DFT results

r²SCAN gives Hf2ZrIn3 (space group Cmmm) a volume-normalised absorption cross-section of a small spherical particle in water over 400–700 nm of 14 μm²/μm³ and a volume-normalised absorption cross-section of a small spherical particle in water over 700–1350 nm of 6.8 μm²/μm³.